Calculated properties

According to r2SCAN, Yb2InPb2 (space group P4/mbm) has a ρ of 9.99 g/cc, a crystal binding energy relative to isolated atoms of 2.92 eV/atom and a density of states at the Fermi energy of 0.759 per eV per atom.
At the r2SCAN level, Li3Pd2Bi2 (space group P-4m2, tetragonal) shows a ρ of 8.16 g/cc, a formation energy ΔE_cp relative to the most competing phases of 14 meV per atom, a crystal binding energy relative to isolated atoms of 3.00 eV/atom and a density of states at the Fermi energy of 0.38 per eV per atom.
According to HSE06, beta-SrCN2 has an optical permittivity ε_opt of 2.94, a lowest optical phonon frequency at Γ of 197 cm^-1 and a maximum phonon frequency ω_max at Γ (with NAC) of 2226 cm^-1.
According to rev-vdW-DF2, SeI2 (space group P4_2/mnm, tetragonal) has a ρ of 4.52 g/cc and a formation energy ΔE_cp relative to the most competing phases of 110 meV per atom.